First-principles data

r2SCAN meta-GGA gives the S_O defect in m-hafnium(IV) oxide (3-fold Hf-coordinated O site, mean distance 2.08 Å, total magnetic moment 0 μB for q = +6 and 1 μB for q = +5, metastable configuration for q = +5) (remark: it has rearranged away from the named sites; the same atoms are lower as another defect; one charge is never the lowest (negative U); an unsure charge correction; such values missed their lab check) a reorganisation energy λ for q = +6, starting at the q = +5 equilibrium geometry of 2.50 eV, a Huang–Rhys factor S for relaxation in charge state +6 from the geometry of charge state +5 of 41, a ħω_eff, charge state q = +6, along the +6/+5 configuration coordinate of 59 meV, a reorganisation energy λ for q = +5, starting at the q = +6 equilibrium geometry of 1.59 eV, a Huang–Rhys factor S for relaxation in charge state +5 from the geometry of charge state +6 of 48 and a ħω_eff, charge state q = +5, along the +6/+5 configuration coordinate of 29 meV.

DD-r²SCAN gives a Mg_Si-V_N pair in beta-trisilicon tetranitride (N site surrounded by 3 Si atoms averaging 1.74 Å away, m_tot(q = -2) = 1 μB, m_tot(q = -3) = 0 μB) (remark: the pair isn't bound at some charges; such values missed their lab check) a reorganisation energy λ for q = -2, starting at the q = -3 equilibrium geometry of 0.85 eV, a Huang–Rhys factor S for relaxation in charge state -2 from the geometry of charge state -3 of 14, a ħω_eff, charge state q = -2, along the -2/-3 configuration coordinate of 52 meV, a reorganisation energy λ for q = -3, starting at the q = -2 equilibrium geometry of 0.85 eV, a Huang–Rhys factor S for relaxation in charge state -3 from the geometry of charge state -2 of 14 and a ħω_eff, charge state q = -3, along the -2/-3 configuration coordinate of 53 meV.

HSE06 hybrid DFT predicts that a B_Si-Ni_i pair in diamond cubic elemental silicon (N↑ − N↓ equivalent to 1 μB at q = 0 and 0 μB at q = -1) (remark: such values missed their lab check) has a reorganisation energy λ for q = 0, starting at the q = -1 equilibrium geometry of 0.17 eV, a Huang–Rhys factor S for relaxation in charge state 0 from the geometry of charge state -1 of 8.7, a ħω_eff, charge state q = 0, along the 0/-1 configuration coordinate of 19 meV, a reorganisation energy λ for q = -1, starting at the q = 0 equilibrium geometry of 0.12 eV, a Huang–Rhys factor S for relaxation in charge state -1 from the geometry of charge state 0 of 6.8 and a ħω_eff, charge state q = -1, along the 0/-1 configuration coordinate of 18 meV.

DD-r²SCAN gives B on Si's site next to a vacancy of O in α-quartz SiO2 (P3221) (net spin 0 μB at charge +1 and 1 μB at charge 0, in a metastable form at charge 0) (remark: such values missed their lab check) a reorganisation energy λ for q = +1, starting at the q = 0 equilibrium geometry of 3.24 eV.